DFT results

BaAg2SiO3Se (Cmm2), +1% biaxial strain in the (100) plane by MS-B86bl → calculated energy band gap 0.4 eV
BaMg4GeSi2 (P4/mmm) by HSEsol → calculated energy band gap 0.0 eV
AgH$_{2}$OCl (Pmma, no. 51), +2% equibiaxial strain in (001) by PBEsol → calculated energy band gap 1.5 eV
Pd5AgSe (P4/mmm) by HSE06 → calculated energy band gap 0.0 eV